crystal	space group	case	theory	remark	result
CaMg5P4	No. 164	biaxially strained by +2.4% in the (0001) plane, cell otherwise fixed	DFT-r2SCAN	-	strain energy per atom 12.05 meV atom⁻¹; ⟨σ_∥⟩ (tension positive) 3.724 GPa
CN	Pnnm	-4.5% biaxial strain in the (010) plane, other dimensions held	mBEEF	-	strain energy per atom 99.03 meV atom⁻¹; ⟨σ_∥⟩ (tension positive) -61.05 GPa
AlGa3N4	No. 38	under uniaxial strain of +3% in the [001] direction	DFT-PBEsol	-	strain energy per atom 5.423 meV atom⁻¹; tension-positive uniaxial stress 5.464 GPa
Ca4AsSbO	I4mm	-0.8% biaxial strain in the (100) plane	MACE-MPA-0 (machine-learned potential)	-	strain energy per atom 0.938 meV atom⁻¹; ⟨σ_∥⟩ (tension positive) -0.763 GPa
MgAg2SiSe4	I-42m	-1.5% uniaxial strain along [001]	r2SCAN+SOC	-	strain energy per atom 0.561 meV atom⁻¹; tension-positive uniaxial stress -0.467 GPa
Ag2GeTe4Zn	No. 82	+2.4% shear deformation between [100] and [001]	DFT-PBEsol	-	strain energy per atom 1.241 meV atom⁻¹; shear stress component 0.561 GPa
O6Sb2SnSr	No. 146	under uniaxial strain of +1.5% in the [0001] direction	DFT-r2SCAN	doubtful	strain energy per atom 0.712 meV atom⁻¹; tension-positive uniaxial stress 0.851 GPa
Al4N3P	No. 6	biaxially strained by +3% in the (001) plane, cell otherwise fixed	TPSS	-	strain energy per atom 23.52 meV atom⁻¹; ⟨σ_∥⟩ (tension positive) 9.519 GPa
BaS3	No. 41	under uniaxial strain of -1.2% in the [010] direction	OFR2	-	strain energy per atom 0.316 meV atom⁻¹; tension-positive uniaxial stress -0.299 GPa
Al2As4In4NSb	No. 6	+1.5% uniaxial deformation along [100], cell otherwise fixed	r2SCAN+SOC	-	strain energy per atom 1.920 meV atom⁻¹; tension-positive uniaxial stress 1.625 GPa
CdS3Te2Zn4	No. 160	(11-20)-plane biaxial strain: +1.5%	PET-OMAD-S (machine-learned potential)	-	strain energy per atom 3.360 meV atom⁻¹; ⟨σ_∥⟩ (tension positive) 1.518 GPa
Si3Sn	No. 59	under uniaxial strain of -1.5% in the [010] direction	DFT-r2SCAN	-	strain energy per atom 2.288 meV atom⁻¹; tension-positive uniaxial stress -2.101 GPa
cubic perovskite Cl3MgRb	-	(110)-plane biaxial strain: +0.5%	PET-OMAD-S+D3(BJ) (machine-learned potential)	-	strain energy per atom 0.282 meV atom⁻¹; ⟨σ_∥⟩ (tension positive) 0.376 GPa
GeSi2	Imma	-3% biaxial strain in the (001) plane	DFT (LDA)	-	strain energy per atom 20.02 meV atom⁻¹; ⟨σ_∥⟩ (tension positive) -5.387 GPa
CdI4Li2	No. 111	(001)-plane biaxial strain: +2.4%	DFT (LDA)	-	strain energy per atom 1.403 meV atom⁻¹; ⟨σ_∥⟩ (tension positive) 0.260 GPa
GaInO3	No. 161	(0001)-plane biaxial strain: +1.5%	PET-MAD-S 1.6 (machine-learned potential)	-	strain energy per atom 6.317 meV atom⁻¹; ⟨σ_∥⟩ (tension positive) 6.064 GPa
Bi2OS2	P4/nmm	+4.5% shear strain between [001] and [100]	PET-OMat-S+D3(BJ) (machine-learned potential)	-	strain energy per atom 2.054 meV atom⁻¹; shear stress component 0.672 GPa
GaAlS2Se	Cm	+2.4% uniaxial strain along [010]	DFT (LDA)	-	strain energy per atom 3.356 meV atom⁻¹; tension-positive uniaxial stress 2.143 GPa
AgBaPdSr	No. 38	(001)-plane biaxial strain: +2%	PET-OMat-S (machine-learned potential)	-	strain energy per atom 3.406 meV atom⁻¹; ⟨σ_∥⟩ (tension positive) 0.840 GPa
CuAu-ordered GaInP2	-	under uniaxial strain of -0.5% in the [001] direction	GFN1-xTB (tight binding)	-	strain energy per atom 0.115 meV atom⁻¹; tension-positive uniaxial stress -0.310 GPa
AlN	No. 225	(001)-plane biaxial strain: -1.2%	SCAN+rVV10	-	strain energy per atom 4.325 meV atom⁻¹; ⟨σ_∥⟩ (tension positive) -6.914 GPa
BiLiOSe	No. 129	(001)-plane biaxial strain: -0.75%	r2SCAN+D3(BJ)	-	strain energy per atom 1.051 meV atom⁻¹; ⟨σ_∥⟩ (tension positive) -1.274 GPa
AlO6Pb2Ta	No. 225	(001)-plane biaxial strain: -2%	DFT-PBEsol	-	strain energy per atom 10.37 meV atom⁻¹; ⟨σ_∥⟩ (tension positive) -6.938 GPa
AgMgO6Se2	No. 12	under uniaxial strain of +1.2% in the [100] direction	SevenNet-l3i5 (machine-learned potential)	-	strain energy per atom 0.202 meV atom⁻¹; tension-positive uniaxial stress 0.337 GPa
Si2Sn	No. 156	(0001)-plane biaxial strain: +3.6%	N12	-	strain energy per atom 29.34 meV atom⁻¹; ⟨σ_∥⟩ (tension positive) 5.120 GPa
Cd3S4SeZn2	No. 160	-1.5% uniaxial deformation along [11-20], cell otherwise fixed	BEEF-vdW	-	strain energy per atom 1.782 meV atom⁻¹; tension-positive uniaxial stress -1.222 GPa
1T-SSeSn	-	+3% uniaxial deformation along [11-20], cell otherwise fixed	rev-vdW-DF2	-	strain energy per atom 6.973 meV atom⁻¹; tension-positive uniaxial stress 2.896 GPa
HgLaMg2P3	No. 194	under uniaxial strain of +2.4% in the [11-20] direction	CHGNet 0.3.0 (machine-learned potential)	-	strain energy per atom 1.932 meV atom⁻¹; tension-positive uniaxial stress 1.017 GPa
MgO3Zn2	No. 119	(110)-plane biaxial strain: -0.75%	PET-MAD-S 1.6 (machine-learned potential)	-	strain energy per atom 0.418 meV atom⁻¹; ⟨σ_∥⟩ (tension positive) -0.773 GPa
kesterite Cu2ZnGeS4	I-4	+1% biaxial strain in the (100) plane	DFT-PBEsol	-	strain energy per atom 1.134 meV atom⁻¹; ⟨σ_∥⟩ (tension positive) 0.994 GPa
Cu2CdSiS2Te2	C2	+2% uniaxial strain along [001], other dimensions held	PET-OMat-S (machine-learned potential)	-	strain energy per atom 2.305 meV atom⁻¹; tension-positive uniaxial stress 1.543 GPa
rhombohedral AlLaO3	-	under uniaxial strain of +1.2% in the [1-100] direction	DFT-r2SCAN	-	strain energy per atom 1.434 meV atom⁻¹; tension-positive uniaxial stress 3.620 GPa